Simulation summary

Formula; Symmetry; System; Method; Remark; Result
tetragonal La10Se19 (lanthanum selenide); No. 86; P_Se, at (0.07, 0.61, 0.75), Wyckoff 8g, synthesis conditions most conducive to this defect; r2SCAN+rVV10 with HSE06 band edges; further charges may be stable; "formation energy with Fermi level at valence band top (charge +1) 0.17 eV; formation energy with Fermi level at valence band top (charge -1) 0.70 eV"
monoclinic In2Se2S; No. 12; S_i, Δμ at the growth limit of lowest defect ΔHf; r2SCAN+rVV10 with HSE06 band edges; "further charges may be stable; The perfect crystal gains by a distortion that a defect or a carrier set off in another calculation, so it is probably unstable at 0 K, and these numbers are for the undistorted form"; "formation energy with Fermi level at valence band top (charge +4) -0.43 eV; formation energy with Fermi level at valence band top (charge +2) -0.53 eV; formation energy with Fermi level at valence band top (charge 0) 0.22 eV; formation energy with Fermi level at valence band top (charge -2) 4.23 eV"
monoclinic Y2ZnO4 (yttrium zinc oxide); No. 12; V_Zn, Δμ at the growth limit of lowest defect ΔHf; r2SCAN with HSE06 band edges; -; "formation energy with Fermi level at valence band top (charge +2) 0.55 eV; formation energy with Fermi level at valence band top (charge +1) 1.40 eV; formation energy with Fermi level at valence band top (charge -1) 3.90 eV; formation energy with Fermi level at valence band top (charge -2) 5.57 eV"
olivine Mg2GeO4; -; V_O, position 8d, fractional coordinates 0.16, 0.52, 0.27, growth limit with the lowest E_form for this defect; r2SCAN with HSE06 band edges; further charges may be stable; "formation energy with Fermi level at valence band top (charge +2) -3.51 eV; formation energy with Fermi level at valence band top (charge +1) -0.95 eV; formation energy with Fermi level at valence band top (charge 0) 1.49 eV"